compound  symmetry  system  method  remark  result
otherwise hydrogen-covered silicon (110) face  -  band of the symmetric Si-H stretch of SiH2 bonded to C and Si (one mode per cell) at the reacting site before the step SiH2CH3* → SiH* + CH4(g) (at two bonded surface atoms (Si-SiH2CH3 and Si-H)), 1.3 nm² supercell  rev-vdW-DF2  -  ω_harm 2128 cm-1
Hf adatom on a freestanding 1T-phase SnS2 monolayer  -  -  rev-vdW-DF2  depends on the cell's size; a carrier spreads over the cell; the same atoms are lower as another defect; not checked against measurements  charge-neutral formation energy, hcp Hf reference -0.70 eV
gas-phase reaction AlH2(CH2CHCH2) → AlH + CH3CHCH2  -  -  rev-vdW-DF2//PBE0-D3(BJ)  the same calculation in ωB97M-V missed its lab check  molar reaction enthalpy at 298 K 133.2 kJ/mol
α-cristobalite SiO2(101) surface with a single-silanol density of 4.9 nm⁻²  -  reaction O-Mo(NtBu)2(NMe2)* + NH3 → O-Mo(NtBu)2(NH2)* + HNMe2 (co-reactant's ligand exchange; following O-H* + Mo(NtBu)2(NMe2)2 → O-Mo(NtBu)2(NMe2)* + HNMe2; the grafted Mo is bonded to one O of the surface), surface cell area 1.63 nm²  rev-vdW-DF2//r2SCAN+rVV10  not checked against measurements  adsorption energy before reaction, E(adsorbed) − E(separated) -0.65 eV; reaction energy ΔE, separated reactants → separated products 0.38 eV; overall reaction energy at the best site found, separated reactants to separated products 0.32 eV; E_rxn with the gaseous product still adsorbed, relative to the separated reactants -0.16 eV; energy required to desorb the gaseous product 0.54 eV
SiCl3N(C(CH3)(NCH3))(CH3) adsorbate on Ni–Si-terminated NiSi(111)  -  -  detailed balance with unit sticking on rev-vdW-DF2  this method missed its lab check on binding energies; a lower, chelated state may have been missed  log10(kd/s⁻¹) for desorption at 200 °C 7.8; log10(kd/s⁻¹) for desorption at 300 °C 10.0; log10(kd/s⁻¹) for desorption at 400 °C 11.5
aqueous conversion of [RuO3(OH)(H2O)]⁻ (trigonal bipyramidal, triplet) to [RuO2(OH)3]⁻ (trigonal bipyramidal, singlet)  -  liquid water as the balancing species  r2SCAN-D4/SMD//B3LYP-D4 with no outer waters  not checked against measurements  standard Gibbs energy difference (products − reactants) at 25 °C 13.0 kJ/mol
W(110)/a-Al2O3/W(110) stack with 6.2 extra O atoms per nm²  -  W atom (bonded to 2 O at 2.15 to 2.18 Å and 9 W at 2.63 to 3.14 Å; in the electrode's outer plane) in a stack  r2SCAN meta-GGA  one small model of the interface; the stack has a lower, rebuilt form  topological (Bader) charge of W in the ground state 0.56 e
*HCN → *CH + *N on Ir(111) predosed with carbon to 3.9 atoms nm⁻²  -  1.03 nm² surface supercell  harmonic transition-state theory on RPBE//rev-vdW-DF2  the barrier may be too high, as the path starts above the reactants' lowest state; the layer rearranges into a higher form than its reference, and a lower one may exist; the search may have missed a lower arrangement of the layer  decadic logarithm of the forward rate coefficient in s⁻¹ at 200 °C -5.5; decadic logarithm of the forward rate coefficient in s⁻¹ at 300 °C -2.5; decadic logarithm of the forward rate coefficient in s⁻¹ at 400 °C -0.4; log10 of the reverse rate constant in s⁻¹ at 300 °C, per site at unit coverages -1.8; log₁₀ of the reaction probability per gas-surface collision at 300 °C, without blocking by the layer -14.9
substitutional H on an O site in amorphous indium zinc oxide (In/Zn = 1/2)  -  per-site values, averaged  DD-PBE0  a learned potential made the glass; not checked against measurements  energy change per H on filling the vacancy from H2 gas (negative if energy is released), charge state 0 when empty and +1 when filled, EF = EC -0.30 eV; energy change per H on filling the vacancy from H2 gas (negative if energy is released), charge state +2 when empty and +1 when filled, EF = EC -0.56 eV
GaAl7N8  Cm  Si at an interstitial site (Si(i)), ordered phase of the alloy, optimal growth conditions for incorporation, Si chemical potential -1.24 eV relative to its elemental reference  r2SCAN with HSE06 band edges  a lower state may be missing; an unsure finite-size correction; not checked against measurements  formation energy in the +4 charge state with the Fermi level at the valence band maximum -0.99 eV; formation energy in the +3 charge state with the Fermi level at the valence band maximum 1.72 eV; formation energy in the +2 charge state with the Fermi level at the valence band maximum 3.48 eV; ΔHf (EF = E_VBM + Eg/2) 8.71 eV
Ru(Me-amd)2(CO)2 adsorbed on Ru(0001) precovered with 5.0 H per nm²  -  1.59 nm² cell, Me-amd: N,N'-dimethylacetamidinate  r2SCAN+rVV10//rev-vdW-DF2  the same calculation in rev-vdW-DF2 missed its lab check on clean surfaces; the search may have missed a lower arrangement of the layer  ΔE_ads (negative for stable adsorption) -4.28 eV; change in adsorption energy relative to the clean surface (positive = weaker binding) 0.03 eV
H_i in a-In-Sn-Zn-O (In:Sn:Zn = 3:1:2)  -  in charge state +1, bonded as H–O(In)2(Zn) with O–In 2.15, 2.19 Å and O–Zn 2.37 Å, next O 1.9 Å from H  r2SCAN meta-GGA  a learned potential made the glass; this method's wavenumbers just missed their lab check  harmonic vibrational frequency of the O-H stretch 3294 cm-1; O-H bond length 0.989 angstrom; net Bader charge of H 0.63 e
splitting of Co(CO)4* into co-products Co(CO)3* and CO* on the (0001) face of cobalt  -  -  harmonic transition-state theory on rev-vdW-DF2  this method missed its lab check on barriers; a ligand is bound by another atom than usual; it probably has a faster way to split; further bonds break past the saddle  decadic logarithm of the forward rate coefficient in s⁻¹ at 200 °C 10.7; decadic logarithm of the forward rate coefficient in s⁻¹ at 300 °C 11.2; decadic logarithm of the forward rate coefficient in s⁻¹ at 400 °C 11.5; log10 of the reverse rate constant in s⁻¹ at 300 °C, per site at unit coverages 9.1
gaseous SiHCl2Br  -  name: bromodichlorosilane  B2GP-PLYP-D3(BJ)//ωB97X-D3(BJ)  -  vertical ionization energy 11.21 eV; first adiabatic ionization energy 10.74 eV
the gas-phase ion-pair formation e⁻ + InCl(NH3) → In(NH3)⁺ + Cl⁻ + e⁻  -  -  CCSD(T)//ωB97X-D3(BJ)  not checked against measurements  thermodynamic threshold energy at 0 K 5.92 eV
amorphous indium gallium zinc oxide with an atomic ratio of In:Ga:Zn = 4:2:3  -  O atom (bonded to 1 In, 1 Ga and 1 Zn; 3.70 Å from the defect) at an O vacancy (charge +2; the missing O was bonded to 2 In and 2 Zn; nearest metals Zn at 2.3 Å, In at 2.5 Å, Zn at 2.6 Å, In at 3.1 Å and In at 3.3 Å)  LAK on r2SCAN geometries  such values missed their lab check; a learned potential made the glass  C_Q(¹⁷O) 3.88 MHz
gaseous MoCp(CO)2(NO)  -  name: dicarbonyl(cyclopentadienyl)(nitrosyl)molybdenum  r2SCAN-D4//ωB97X-D3(BJ)  not checked against measurements  E(neutral) − E(anion) with both at the neutral equilibrium geometry 0.30 eV; EA (adiabatic) 0.97 eV; vertical detachment energy of the anion 1.56 eV
SiI3OC(CH3)(CHC(CH3)(O))* → acac* + SiI3* on the Ru/Si-terminated (110) surface of CsCl-type RuSi  -  acac: acetylacetonate  harmonic transition-state theory on RPBE//rev-vdW-DF2  it probably has a faster way to split; only an estimate, as no saddle converged  log10 of the reverse rate constant in s⁻¹ at 300 °C, per site at unit coverages -6.7; log10 of the reactive sticking coefficient at 300 °C -21.7
amorphous phase of InGaZnO4 (270 K/ps quench)  -  O atom (neighbours Zn at 1.90 Å (which has 5 O), Zn at 1.95 Å (4 O), Ga at 2.03 Å (6 O), In at 2.14 Å (6 O); 2.55 Å from the defect) at interstitial H (charge -1; as H on metal; nearest metals In at 1.8 Å, Zn at 2.0 Å, Zn at 2.5 Å, Ga at 3.2 Å and Zn at 3.2 Å)  HSE06 on r2SCAN geometries  such values missed their lab check; a learned potential made the glass; usually not the lowest form at this charge; includes a lasting rearrangement of the glass  C_Q(¹⁷O) -2.74 MHz; quadrupole asymmetry parameter η 0.42
COOH adsorbed on Rh(111) precovered with 3.0 CH2CHCH2 per nm²  -  1.01 nm² cell  rev-vdW-DF2  -  minimum bond length from adsorbed-species oxygen to surface rhodium 2.19 angstrom; minimum bond length from adsorbed-species carbon to surface rhodium 1.96 angstrom; longest intra-adsorbate O-C bond length 1.35 angstrom; O–H bond length in the adsorbate 0.98 angstrom
F-43m InAs with [Se_As] = 1.1×10²¹ cm⁻³ (6.25% of As sites)  -  periodically arranged neutral impurities, cell dimensions from r2SCAN+rVV10 for the undoped crystal, no spin-orbit interaction  LAK on r2SCAN geometries  the same calculation in HSE06 missed its lab check  theoretical shift in bandgap energy from the undoped to the doped crystal (host-like band edges) -0.025 eV
beta-Ga2O3  -  N at an interstitial site (N(i)), total magnetization (μB): 1 for q = +2, 2 for q = +1, metastable minimum for q = +2  r2SCAN meta-GGA  the host also self-traps holes; from an extrapolated curve; such barriers missed their lab check, and real ones can be far lower  Marcus activation energy for hole capture by the defect in charge state +1 0.10 eV
aqueous [PbCl3(H2O)]⁻ ion  -  disphenoidal geometry, multiplicity 1  B3LYP-D4/C-PCM with 12 explicit outer waters  -  mean Pb–Cl bond distance 2.791 angstrom; mean Pb–O(water) bond distance 2.809 angstrom; number of solute–H···OH₂ hydrogen bonds to the outer waters 2; number of hydrogen bonds donated to the solute by outer-shell water molecules 7
cleavage of the Ge–Si bond by aqueous HF2⁻ in the Ge(SiH3)(OH)2-SiH3 cluster model of SiGe  -  microsolvated by 3 extra waters, 1 mol/L etchant, direct reaction without forming an adduct, not the most favorable path found  ωB97M-V/C-PCM//B3LYP-D4  this method missed its lab check; ωB97M-V's barriers for Ge and SiGe are far above those from measured etch rates  effective activation Gibbs energy at 25 °C (maximum rise above the lowest preceding minimum, reactants included) 127.9 kJ/mol
the gas-phase ion-pair formation e⁻ + CoMe(CO) → Co(CO)⁺ + CH3⁻ + e⁻  -  -  PBE0-D3(BJ)//ωB97X-D3(BJ)  not checked against measurements  thermodynamic threshold energy at 0 K 9.66 eV
amorphous HfO2 film surface with an areal OH density of 6.7/nm²  -  reaction Hf(NMe2)4 → HfC8H24N4(H)* (in which the surface's O-H bond parts, with what it took from the surface in brackets; Hf(NMe2)4 = tetrakis(dimethylamido)hafnium) at a full inhibitor layer of chlorotrimethylsilane (bound by SiMe3Cl + H* → SiC3H9* + HCl; 2.5 per nm²), 1.19 nm² surface unit cell  r2SCAN+rVV10  not checked against measurements; a product has no bond to the surface, and might desorb; one patch of a glass that a learned potential made  adsorbed-product state energy with respect to the isolated reactants -0.75 eV
the reaction Al(N(CH3)2)(CH3)* → Al(CH3)* + N(CH3)2* on W(110)  -  -  harmonic transition-state theory on rev-vdW-DF2  this method missed its lab check on barriers  decadic logarithm of the forward rate coefficient in s⁻¹ at 200 °C 9.5; decadic logarithm of the forward rate coefficient in s⁻¹ at 300 °C 10.1; decadic logarithm of the forward rate coefficient in s⁻¹ at 400 °C 10.4; log10 of the reverse rate constant in s⁻¹ at 300 °C, per site at unit coverages 7.4
amorphous indium gallium zinc oxide with an atomic ratio of In:Ga:Zn = 1:1:4  -  O atom (bonded to 1 In, 1 Ga and 1 Zn; 3.45 Å from the defect) at interstitial H (charge -1; as a hydroxyl; nearest metals Zn at 2.5 Å, Zn at 2.6 Å, In at 2.7 Å, In at 2.8 Å and Zn at 2.9 Å)  r2SCAN meta-GGA  such values missed their lab check; a learned potential made the glass; it may ionize in a larger cell; metals trap two of the electrons, and in HSE06 such forms are almost never as stable as charge +1  C_Q(¹⁷O) -4.09 MHz; quadrupole asymmetry parameter η 0.87
gas-phase reaction GeH2(NH3) → GeH2 + NH3  -  -  PBE0-D3(BJ)  not checked against measurements  reaction enthalpy for bond cleavage at 298 K 99.4 kJ/mol; ΔS of reaction at T = 298 K and p = 1 bar 129 J/(mol K)
a (001) superlattice of rutile TiO2 and GeO2  -  2 and 2 cation planes in turn, stress-free, space group P-421m, the ideal rutile cell's axes a ≤ b  DFT-LDA  the same calculation in r2SCAN+rVV10 missed its lab check; undoped rutile TiO2 comes out much too soft  a-axis soft-mode frequency 66 cm-1; soft-mode wavenumber along b 66 cm-1; soft TO mode frequency for E ∥ c 363 cm-1; proportion of the ionic dielectric response along a arising from the soft phonon 0.86; ratio of the soft-mode dielectric strength to the ionic permittivity along b 0.86; soft-mode share of the c-axis lattice permittivity 0.98
NbIr  Pmma  r2SCAN-optimized geometry with lattice parameters b < c < a  r2SCAN with spin–orbit coupling  -  ballistic conductance per unit area across the (001) plane 0.784 ×10¹⁵ S/m²; ballistic conductance per unit area across the (100) plane 0.623 ×10¹⁵ S/m²; ballistic conductance per unit area across the (010) plane 0.950 ×10¹⁵ S/m²; ballistic conductance per unit area across the (110) plane 0.952 ×10¹⁵ S/m²; ballistic conductance per unit area across the (101) plane 0.786 ×10¹⁵ S/m²; ballistic conductance per unit area across the (011) plane 0.974 ×10¹⁵ S/m²
amorphous Al2O3 with 7.2 OH per nm²  -  reaction O-H* + Hf(MeCp)2Me2 → O-Hf(MeCp)2Me* + CH4 (Hf(MeCp)2Me2 = dimethylbis(methylcyclopentadienyl)hafnium), 2.22 nm² cell, gas at 10 Pa  transition-state theory on r2SCAN+rVV10  this method missed its lab check on sticking probabilities; one patch of a glass that a learned potential made; the slab has a lower form  log10 kr (reverse reaction, kr in s⁻¹) at 250 °C -9.1; log10 of the reaction probability at 250 °C -0.2